First-principles data

clean Ru(0001), tris(tert-butoxy)(hydroxy)silane adsorbed on a full inhibitor layer of butanethiol (bound by BuSH → C4H9S* + ½ H2; 5.7 per nm²), less one molecule per cell,, 1.57 nm² slab cell, gas phase at 10 Pa / transition-state theory on optB88-vdW//r2SCAN+rVV10 (remark: not checked against measurements; with estimated vibrations) / log₁₀ of the equilibrium fractional surface coverage of the undissociated molecule at 250 °C, reactions excluded: -6.6
amorphous HfO2 with 6.7 OH/nm², reaction Hf(NO3)4 → Hf(NO3)3* + NO3* at a full inhibitor layer of aniline (bound by aniline + OH* → C6H6N* + H2O; 4.2 per nm²), less one molecule per cell,, 1.19 nm² slab cell, gas phase at 10 Pa / transition-state theory on HSE06-D3(BJ)//r2SCAN+rVV10 (remark: not checked against measurements; from a constrained structure, not a true saddle; one patch of a glass that a learned potential made; with estimated vibrations) / log10(k/s⁻¹) from the adsorbed state at 250 °C: 3.1
amorphous SiO2 with 4.1 F per nm², reaction MoOCl4 → MoOCl3* + Cl*, 1.45 nm² cell, gas at 10 Pa / transition-state theory on rev-vdW-DF2//r2SCAN+rVV10 (remark: this method missed its lab check on sticking probabilities; one patch of a glass that a learned potential made; the slab has a lower form; with estimated vibrations) / log10(r_net / s⁻¹) per site at 150 °C, competing reactions neglected: -26.8 / log10(r_net / s⁻¹) per site at 250 °C, competing reactions neglected: -21.9 / log10(r_net / s⁻¹) per site at 350 °C, competing reactions neglected: -18.5 / log10(r_net / s⁻¹) per site at 450 °C, competing reactions neglected: -16.1
clean W(110), reaction HfCl4 → HfCl3* + Cl* at a full inhibitor layer of imidazole (bound by imidazole → C3H3N2* + ½ H2; 6.1 per nm²), less one molecule per cell,, 1.48 nm² supercell / r2SCAN+rVV10 (remark: not checked against measurements; the inhibitors move aside, over an unknown barrier) / reaction energy to the adsorbed products, relative to the separated reactants: -1.62 eV
clean Cu(111), reaction Ta(NtBu)(NMe2)3 → Ta(NtBu)(NMe2)2* + NMe2* (Ta(NtBu)(NMe2)3 = (tert-butylimido)tris(dimethylamido)tantalum) at a full inhibitor layer of butanethiol (bound by BuSH → C4H9S* + ½ H2; 6.1 per nm²), 1.48 nm² supercell / optB88-vdW//r2SCAN+rVV10 (remark: not checked against measurements; a higher saddle may lie on the way; a surface atom is drawn up, over an unknown barrier; from a constrained structure, not a true saddle; includes a rearrangement of the surface) / E_TS relative to the separated reactants: 1.06 eV / energy barrier with respect to the adsorbed state: 1.88 eV / change in transition-state energy due to the inhibitor (inhibited − uninhibited, most favorable site on each): 2.03 eV
bare TiN(100), reaction SiMe2(nOct)(NMe2) → C12H28NSi* + H* (by C-H scission, on the surface's metal atoms; SiMe2(nOct)(NMe2) = (dimethylamino)dimethyl(octyl)silane), 1.78 nm² cell, gas at 10 Pa / transition-state theory on r2SCAN+rVV10 (remark: this method missed its lab check on sticking probabilities; crowded by its periodic images; with estimated vibrations) / Arrhenius parameter E_a for the rate constant from the adsorbed state at 250 °C: 1.65 eV / log10 A (s⁻¹), reaction from the adsorbed state, 250 °C: 12.9 / log10(k/s⁻¹) from the adsorbed state at 250 °C: -3.0 / log10 of the back-reaction rate constant in s⁻¹ at 250 °C: 1.4 / decadic logarithm of the reaction probability per incident molecule at 250 °C: -7.0
clean Mo(110), MoF6 adsorbed on a full inhibitor layer of butylphosphonic acid (bound by BuPO3H2 → PC4H10O3* + ½ H2; 5.9 per nm²), 1.54 nm² supercell / optB88-vdW//r2SCAN+rVV10 (remark: not checked against measurements; the adsorbed precursor is ionized, so this holds only at about one per cell) / molecular E_ads, negative for exothermic adsorption: -1.47 eV
H-passivated Ge(100)-2×1 with each dimer atom bonded to one H, reaction Ge-H* + MoO2Cl2 → Ge-MoO2Cl* + HCl, 1.28 nm² supercell / optB88-vdW//r2SCAN+rVV10 (remark: not checked against measurements) / reaction energy to the adsorbed products, relative to the separated reactants: 0.07 eV / E(separated products) − E(separated reactants): 0.31 eV / byproduct desorption energy, E_des: 0.24 eV